Calculated properties

Q: What does the RPA on the bulk modulus (on r²SCAN's orbitals) give for the rubidium radium arsenide RbRaAs (F-43m)?
A: The bulk modulus K calculated within the RPA is 22 GPa.

Q: What does the RPA on the bulk modulus (on r²SCAN's orbitals) give for intermetallic ZrRh4Ir (F-43m)?
A: The bulk modulus K calculated within the RPA is 242 GPa.

Q: What does the RPA on the bulk modulus (on r²SCAN's orbitals) give for the molybdenum rhenium osmium carbide MoRe2Os5C2 (P-6m2)?
A: The bulk modulus K calculated within the RPA is 399 GPa.

Q: What does the RPA on the bulk modulus (on r²SCAN's orbitals) give for Tc4CN (P-6m2)?
A: The bulk modulus K calculated within the RPA is 351 GPa.

Q: What does the RPA on the bulk modulus (on r²SCAN's orbitals) give for the hafnium tungsten carbide HfW4C5 (R-3m)?
A: The bulk modulus K calculated within the RPA is 363 GPa.

Q: What does the RPA on the bulk modulus (on r²SCAN's orbitals) give for Cs6Te2S (I4/mmm)?
A: The bulk modulus K calculated within the RPA is 14 GPa.

Task: estimate the the RPA on the bulk modulus (on r²SCAN's orbitals) result for the yttrium gold telluride Y4AuTe3 (Cmmm).
Answer: bulk modulus K calculated within the RPA 57 GPa

Q: What does the RPA on the bulk modulus (on r²SCAN's orbitals) give for Mo4Co3Si5 (Amm2)?
A: The bulk modulus K calculated within the RPA is 243 GPa.

Q: What does the RPA on the bulk modulus (on r²SCAN's orbitals) give for intermetallic Zr2Re3Zn (P63/mmc)?
A: The bulk modulus K calculated within the RPA is 214 GPa.

Q: What does the RPA on the bulk modulus (on r²SCAN's orbitals) give for intermetallic ThZr3Pt4 (Cm)?
A: The bulk modulus K calculated within the RPA is 174 GPa.

Task: estimate the the RPA on the bulk modulus (on r²SCAN's orbitals) result for Sc2RhIr11Sn2B2 (P4mm).
Answer: bulk modulus K calculated within the RPA 263 GPa

Q: What does the RPA on the bulk modulus (on r²SCAN's orbitals) give for intermetallic Ta4W (I4/m)?
A: The bulk modulus K calculated within the RPA is 219 GPa.

Task: estimate the the RPA on the bulk modulus (on r²SCAN's orbitals) result for the tantalum iridium indium boride TaIr12In3B2 (R3m).
Answer: bulk modulus K calculated within the RPA 286 GPa

Task: estimate the the RPA on the bulk modulus (on r²SCAN's orbitals) result for Y3HfN4 (Cmmm).
Answer: bulk modulus K calculated within the RPA 196 GPa

Task: estimate the the RPA on the bulk modulus (on r²SCAN's orbitals) result for rhombohedral perovskite BiAlO3.
Answer: bulk modulus K calculated within the RPA 133 GPa

Q: What does the RPA on the bulk modulus (on r²SCAN's orbitals) give for Th2PTe (R-3m)?
A: The bulk modulus K calculated within the RPA is 87 GPa.

Task: estimate the the RPA on the bulk modulus (on r²SCAN's orbitals) result for the cerium yttrium protactinium oxide CeYPaO6 (Imm2).
Answer: bulk modulus K calculated within the RPA 220 GPa

Q: What does the RPA on the bulk modulus (on r²SCAN's orbitals) give for CaCePaO5F (Cm)?
A: The bulk modulus K calculated within the RPA is 167 GPa.

Task: estimate the the RPA on the bulk modulus (on r²SCAN's orbitals) result for the tantalum molybdenum gallium boride TaMo2GaB4 (Pmmm).
Answer: bulk modulus K calculated within the RPA 270 GPa